Crystal; Symmetry; Case; Functional; Remark; Result
amorphous indium gallium oxide with an atomic In:Ga ratio of 2:1; -; O atom (bonded to 2 In and 1 Ga at 1.79 to 2.17 Å), undefected host, quenched structure no. 5; LAK on r2SCAN geometries; "such values missed their lab check; a learned potential made the glass"; quadrupole coupling C_Q of ¹⁷O 4.59 MHz
clean (100) surface of germanium with p(2×2) ordering of buckled dimers; -; "N atom (in H3N2; bonded to H and N, and to Ge of the surface) of the adsorbed product of the step N2H4 → NHNH2* + H* (N2H4 dissociates at a bond to H), adsorption density 0.78 nm⁻²"; r2SCAN on r2SCAN+rVV10 geometries; the product may have lower forms; "Bader charge of N (ground state) -0.89 e; Bader charge of N (with the core hole, counting its charge) -0.85 e; adsorbate's gain of Bader electrons with the core hole (which overstates the charge transfer) 0.42"
wurtzite ZnO; P63mc; Au migration by the interstitial mechanism, path: the lowest for long-range travel, charge +1; r²SCAN; not checked against measurements; migration barrier 1.04 eV
P21/c-phase HfO2 with 12.5% of cation sites La, 6.25% of cation sites Si and 3.12% of O sites vacant to compensate charge; -; zero stress, one Hf26La4Si2O62 special quasirandom structure (SQS); LDA; "not checked against measurements; a more distorted form of the stress-free monoclinic phase is lower"; energy relative to the polar Pca21 phase 15.4 meV per formula unit
reaction SiICH3* → CH3* + SiI* on Mo/Si-terminated tetragonal MoSi2(110); -; -; r2SCAN+rVV10//rev-vdW-DF2; the same calculation in rev-vdW-DF2 missed its lab check; activation barrier from the adsorbed reactant 1.86 eV
InP; -; Cu_{In} defect, charge -2, atom: P with 1 Cu at 2.30 Å and 3 In at 2.53 to 2.54 Å, 2.3 Å from the defect; r²SCAN; -; "Bader charge of P (ground state) -0.74 e; change in the Bader charge of P (from the perfect crystal) 0.10 e"
germanium substituting for gallium together with added hydrogen near the amorphous HfO2/amorphous InGaZnO4 interface; -; depth in a-InGaZnO4 = 2.9 Å, relative to interface 1; HSE06; one site in one model; "net spin moment (charge state +1) 1 μB; largest Hirshfeld spin of one atom, on In (charge state +1) 0.32 μB"
ferroelectric Pca2_1 Hf0.5Zr0.5O2(001) film sandwiched between W(110) electrodes under short-circuit conditions; -; 8 cation planes thick, ordered alloy, bcc W strained to fit the film, abrupt single-domain model, polarization counted from cubic fluorite, with Pt in place of the metal of the electrode's first plane at its top interface, at the bottom electrode; RPBE on r2SCAN+rVV10 geometries; "the same calculation in r2SCAN+rVV10 missed its lab check; an electrode reconstructed; includes any change in the interface's bonding"; change in the electron barrier on polarization switching (pointing away from the electrode minus toward it) -0.31 eV
anatase TiO2 with 1 Ga for Ti and 1 Sb for Ti in 16 formula units; -; lowest arrangement found, stress-free, space group Pm, the ideal anatase cell's axes a ≤ b, single domain at 0 K and fixed strain; r2SCAN+rVV10 with PBEsol's Born charges and ε∞; this method missed its lab check; "permittivity between fields of ±1 MV/cm (along b) 50.1; polarization induced by 1 MV/cm (along b, in the stiffer sense) 4.34 μC/cm²; energy density stored at 1 MV/cm (along b, in the stiffer sense) 2.16 J/cm³; polarization induced by 1 MV/cm (along b, in the softer sense) 4.36 μC/cm²; energy density stored at 1 MV/cm (along b, in the softer sense) 2.18 J/cm³"
Cu; Fm-3m; Zn_Cu–F_Cu defect pair, supercell with 108 lattice sites; r²SCAN; -; Zn-F distance (in the most stable configuration found) 2.35 Å
reaction Ru(acac)3* + O* → Ru(CH3C(O)CHC(CH2)O)(acac)2* + OH* on Ru(0001) precovered with 5.0 O per nm²; -; 1.59 nm² cell, acac: acetylacetonate; optB88-vdW//rev-vdW-DF2; the same calculation in rev-vdW-DF2 missed its lab check on clean surfaces' barriers; activation barrier from the separately adsorbed reactants 0.96 eV
cubic Y2O3; Ia-3; Bi on Y's site, charge +1, spin 1/2, on the Y site with 6 O at a mean 2.28 Å, about S6 symmetry; HSE06; this charge is never the stable one; "net spin on all the Bi atoms 0.18 electrons; net spin on all the O atoms 0.80 electrons; net spin on all the Y atoms 0.02 electrons"
InGaZnO4 (amorphous); -; "In atom (bonded to 5 O; to 6 O without the defect; 3.79 Å from the defect) at an O vacancy with one H 2.3 Å away (charge -1; as H on metal; the missing O was bonded to 3 In and 1 Ga; the metals nearest to the vacant site are In at 1.9 Å, In at 1.9 Å, Ga at 2.1 Å, In at 2.6 Å and Ga at 3.6 Å)"; r²SCAN; "such values missed their lab check, which had only other elements; a learned potential made the glass; it may ionize in a larger cell; metals trap two of the electrons, and in HSE06 such forms are almost never as stable as charge +1"; "quadrupole coupling C_Q of ¹¹⁵In 136 MHz; field-gradient asymmetry η 0.44"
SiO2 film on the Si(001) substrate in model 3; -; "O atom (bonded to 2 Si at 1.59 to 1.70 Å with an angle of 151°; 3.8 Å from the defect's centre; 0.2 Å into the Si from the interface) at a Si vacancy (charge +1; spin moment 1 μB; 3.4 Å into the Si from the interface) in a stack"; HSE06; "one small model of the interface; atoms move off their sites; the defect has rebonded away from its first site"; intrinsic-atomic-orbital (IAO) charge of O (ground state) -0.84 e
BAs:Se (F-43m, N_Se = 5.7×10²⁰ cm⁻³, 1.56% of As sites); -; periodic neutral impurities, r2SCAN lattice of the undoped host, spin-orbit coupling neglected; TASK on r2SCAN geometries; not checked against measurements; Fermi level above the conduction band edge 0.187 eV
OH-covered monoclinic HfO2(-111) (2.3 terminal OH nm⁻², 2.3 bridging OH nm⁻²); -; "band of the O-H stretch of hydrogen-bonded OH bonded to two Hf (the lower in wavenumber of 2 such; one mode per cell) at the reacting site after the step O-H* + Si(nPr)Cl3 → O-Si(nPr)Cl2* + HCl, cell area 1.3 nm²"; rev-vdW-DF2; "such values missed their lab check in r2SCAN+rVV10; the product may have lower forms"; harmonic wavenumber 3085 cm-1
amorphous indium gallium oxide with an atomic In:Ga ratio of 1:5; -; Ga atom (bonded to 4 O at 1.81 to 1.90 Å), undefected host, quenched structure no. 5; LAK on r2SCAN geometries; "such values missed their lab check; a learned potential made the glass"; quadrupole coupling C_Q of ⁷¹Ga -10.1 MHz
amorphous oxide with a metal composition of In:Ga:Zn = 3:2:1; -; "O atom (bonded to 2 In and 1 Ga; 3.92 Å from the defect) at an O vacancy (charge 0; the missing O was bonded to 1 In, 1 Ga and 1 Zn; nearest metals Zn at 2.1 Å, In at 2.3 Å, Ga at 2.5 Å, Ga at 2.6 Å and Zn at 3.2 Å)"; r²SCAN; "such values missed their lab check; a learned potential made the glass"; "quadrupole coupling C_Q of ¹⁷O -3.40 MHz; field-gradient asymmetry η 0.73"
Rh(CH3C(O)CHC(CH2)O)(C2H4)2 on Rh(100); -; -; rev-vdW-DF2; "this method missed its lab check; some starts fell apart, so it may be short-lived"; formation energy (against Rh(s), CH4(g), H2O(g) and H2(g)) 7.07 eV
otherwise H-terminated Si(110); -; band of the Si-H stretch of SiH bonded to three Si (2 modes per cell) at the reacting site after the step SnH4(g) → SnH3* + H* (at two bonded surface atoms (bare Si and bare Si)), cell area 1.3 nm²; PBEsol; "not checked against measurements; the product may have lower forms; rough, from few k-points"; infrared intensity (per cell, summed over both in-plane directions) 140 km/mol
the aqueous cleavage of the Si-O bond of Si(CH2NH2)(OH)2-OSiH3 (a cluster model of a low-k film or a silane's monolayer) by F⁻; -; 3 further explicit waters, etchant at 1 mol/L, associative path; ωB97M-V/C-PCM//B3LYP-D4; this method missed its lab check; "Gibbs energy of the reactant complex relative to the separated reactants (25 °C) 15.7 kJ/mol; Gibbs energy of the first transition state relative to the separated reactants (Si-F forms, 25 °C) 35.8 kJ/mol; Gibbs energy of the intermediate relative to the separated reactants (adduct, 25 °C) 23.0 kJ/mol; Gibbs energy of the second transition state relative to the separated reactants (Si-O breaks, 25 °C) 54.8 kJ/mol; Gibbs energy of the product complex relative to the separated reactants (25 °C) 29.2 kJ/mol"
Zr(OH)3-OZr(OH)3 cluster model of ZrO2 at the first transition state of zirconium–oxygen bond scission by HF2⁻ in water; -; "no further explicit waters, etchant at 1 mol/L, a path on which the metal first binds the new group; at this point: Zr-F forms and H transfer"; B3LYP-D4/C-PCM; -; "Zr-O distance (bond to the leaving group) 1.964 Å; magnitude of the imaginary frequency 83 cm-1; Zr-F distance (forming bond) 3.114 Å; angle between the forming bond and the bond to the leaving group 77 degrees"
amorphous gallium zinc oxide with an atomic Ga:Zn ratio of 1:5; -; Ga atom (bonded to 4 O at 1.83 to 1.91 Å), undefected host, quenched structure no. 6; r2SCAN with semicore states; "such values missed their lab check; a learned potential made the glass"; quadrupole coupling C_Q of ⁷¹Ga 7.8 MHz
polar orthorhombic (Pca21) Hf0.5Zr0.5O2 with Sc on 3.12% of the cation sites and P on 3.12% of the cation sites; -; unstressed, one Hf15Zr15ScPO64 SQS, +P to −P along the lowest unconstrained path located, 32 f.u. switched; r2SCAN+rVV10; -; "volume per cation site (at the transition state) 33.72 Å³; calculated band gap (at the transition state) 4.48 eV"